Computed values

compound	system	theory	remark	smallest-magnitude principal value of the ⁹¹Zr hyperfine tensor [MHz]	intermediate-magnitude principal value of the ⁹¹Zr hyperfine tensor [MHz]	⁹¹Zr hyperfine interaction tensor eigenvalue of greatest magnitude [MHz]
baddeleyite (ZrO2)	Sc–La complex (Sc_Zr–La_Zr), charge -1, spin 1/2, about C1 symmetry, nucleus: Zr with 7 O at 2.02 to 2.37 Å, 2.09 Å from the atom with the most spin	HSE06	this charge is never the stable one; the isotropic part is numerically unsure by about 3 MHz; the isotropic part lacks core polarization	13.4	14.7	16.0